Calculated properties

Formula	Space group	System	Theory	Remark	Result	measured
Sr4As2O	I4/mmm	-	AFQMC on cohesion (against r2SCAN+rVV10)	-	correction by AFQMC to the cohesive energy -0.29 eV per atom	-
SnBi4Po7	P-3m1	-	r2SCAN+rVV10	-	formation energy -0.16 eV per atom	-
rhombohedral MnO8Pd3(01-12) slab	R-3m	-	r²SCAN	-	surface energy 1.31 J/m²	-
A15 Nb3Ga	Pm-3n	(111) surface	PBEsol	-	work function 3.92 eV	-
orthorhombic AsCaLi	Pnma	-	diffusion Monte Carlo on cohesion (with LDA's fixed nodes)	-	cohesive energy by diffusion Monte Carlo 3.35 eV per atom	-
MnCrF5	C2/c	-	a test of r2SCAN+U's magnetic order (no splitting calculated)	not an altermagnet	mean altermagnetic splitting in HSE06 0.000 eV	-
rock-salt BaS	-	-	the RPA on formation and cohesion (on r2SCAN's orbitals)	-	formation energy by the RPA -2.43 eV per atom; cohesive energy by the RPA 4.70 eV per atom	formation enthalpy -465 kJ/mol (293 K), cohesive energy 918 kJ/mol (heats of formation)
orthorhombic S3Y2	Pnma	-	r²SCAN	-	magnetic moment 0.00 μB per atom	-
orthorhombic FeMn3Sc2	Cmcm	-	r²SCAN	-	volume 16.0 Å³ per atom	-
trigonal CdO6PdTe	P-31c	-	HSE06	-	theoretical band gap 3.35 eV	-
orthorhombic B2TiW	Amm2	-	r²SCAN	-	theoretical band gap 0.00 eV	-
tetragonal K3NO3	I4cm	-	r²SCAN	-	magnetic moment 0.00 μB per atom	-
Th2OsSn	P21/m	-	the RPA on the volume (on r2SCAN's orbitals)	-	volume by the RPA 26.92 Å³ per atom	-
orthorhombic CaMoO3	Pnma	-	PBEsol	-	bulk modulus 188 GPa	-
tetragonal AgGaGeS4	I-4	spin polarization neglected	r²SCAN	-	volume 22.7 Å³ per atom	-
brucite-type FeH2O2	-	-	HSE06+D3	-	theoretical band gap 3.00 eV	-
orthorhombic CaPbSr	Pnma	-	r²SCAN	-	formation energy -0.76 eV per atom	-
Na4SnS4	P-421c	(210) surface	r²SCAN	perhaps lowered by a distortion	surface energy 0.39 J/m²	-
rhombohedral As3Ni4S4Se	R3	-	r²SCAN	-	bulk modulus 100 GPa	-
orthorhombic AgPS4Zn	Pna21	-	HSE06	-	magnetic moment 0.00 μB per atom	-
monoclinic SSe3Sn3	P21/m	-	r²SCAN	-	density 4.86 g/cm³; energy above competing phases 30 meV/atom; cohesive energy 3.33 eV/atom	-
monoclinic Ba3Cr2O8	C2	-	r2SCAN+U	-	formation energy -2.69 eV per atom	-
cubic GeNi4O8Ti(311) slab	F-43m	-	r²SCAN	may be polar	surface energy 1.74 J/m²	-
orthorhombic Hf2N4Zr(201) slab	Pnma	-	r2SCAN+rVV10	perhaps lowered by a distortion	surface energy 2.10 J/m²	-